Simulation summary

trigonal ordered GaTe0.5Se0.25S0.25 in P3m1, (0001) biaxial strain, ε = +2.4% by PBE+D3(BJ) -> lowest optical phonon frequency at Γ (imaginary shown as negative) 21.91 cm-1
tetragonal V2MoS6 in P42/mnm, at p = 10 GPa by GGA-PBEsol -> mean atomic volume 16 A^3/atom
HfZr2TiO8 in C222 by RPBE -> calculated band gap 3.1 eV
tetragonal Sr2In3As3 in P4mm by PET-OMat-S (machine-learned potential) -> lowest optical phonon frequency at Γ (imaginary shown as negative) 43.43 cm-1
tetragonal ordered PbS0.75Se0.25 in I4/mmm by GGA-PBEsol -> mean atomic volume 26 A^3/atom
orthorhombic Ti2CdSi in Imma by GGA-PBEsol -> average DOS within approximately ±0.4 eV of the Fermi level 0.835 states/eV per atom, maximum phonon frequency at Γ (simulation cell) 330.3 cm-1, E − E(Pmmm ordering) -2.093 meV per atom
2H-GaAs, (0001) biaxial strain, ε = -2.4% by PBEsol0 -> calculated band gap 1.8 eV [experiment: unstrained GaAs (phase not stated): band gap = 1.43 eV (E0 gap)]
monoclinic RbK5Cl6 in C2/m, (100) biaxial strain, ε = +1.5% by PBE+D3 -> hole effective mass (harmonic mean over directions) 1.813 m₀, strain energy 1.125 meV per atom, average in-plane normal stress (+ tensile, − compressive) 0.353 GPa
orthorhombic ordered Ge0.25Si0.75 in Fmm2, -0.5% strain applied along the [001] axis by SevenNet-l3i5 (machine-learned potential) -> mean atomic volume 22 A^3/atom
LiNbO3-type LiTaO3 by GGA-PBE -> lowest optical phonon frequency at Γ (imaginary shown as negative) 138.5 cm-1
rhombohedral LiInPCl in R3m, at p = 4 GPa by CHGNet 0.3.0+D3(BJ) (machine-learned potential) -> mean atomic volume 19 A^3/atom
Ga2B3N4As in R3m, -1.2% biaxial strain in the (0001) plane by GGA-PBE -> average DOS within approximately ±0.2 eV of the Fermi level 0.130 states/eV per atom